Calculated properties

## HfNiIr2 (space group Cmcm)
r2SCAN meta-GGA results
ΔH_f: -0.68 eV/atom

## Pd3Sn (space group Pm-3m)
BEEF-vdW results
ΔH_f: -0.49 eV/atom

## Cs2CdVF6 (space group Fm-3m)
r2SCAN+U results
ΔH_f: -2.89 eV/atom

## HfRh (space group Cmcm)
GGA-PBE results
ΔH_f: -0.84 eV/atom
lab value: HfRh (phase not stated): formation enthalpy = -191.6 kJ/mol (standard enthalpy, calorimetry at 1400 K, high-temperature mixing calorimetry)

## Rb2PtI4 (space group P4/mmm)
r2SCAN+rVV10 results
ΔH_f: -1.03 eV/atom

## Lu2BeO4 (space group Pnma)
r2SCAN meta-GGA results
ΔH_f: -3.57 eV/atom

## NaInSn (space group P3112), no spin
r2SCAN meta-GGA results
ΔH_f: -0.22 eV/atom

## Bi2GeO5 (space group Cmc21)
HSE06 hybrid DFT results
ΔH_f: -1.38 eV/atom

## LiFeW3Cl12 (space group P312)
r2SCAN+U+rVV10 results
ΔH_f: -1.23 eV/atom

## Sr2CuF6 (space group I4/mmm)
r2SCAN meta-GGA results
ΔH_f: -3.37 eV/atom

## LiMgCu2P2 (space group P-3m1)
GGA-PBE results
ΔH_f: -0.38 eV/atom

## MnSnO4 (space group P-421m)
r2SCAN+U results
ΔH_f: -1.85 eV/atom

## BaFeNiSb2 (space group I-4m2)
r2SCAN meta-GGA results
ΔH_f: -0.47 eV/atom

## BaSrGa4H4 (space group P-3m1)
r2SCAN meta-GGA results
ΔH_f: -0.53 eV/atom

## Ca3BiO3Br3 (space group R3m)
HSEsol results
ΔH_f: -2.33 eV/atom

## Fe6Rh2N (space group I4/mmm)
r2SCAN meta-GGA results
ΔH_f: -0.04 eV/atom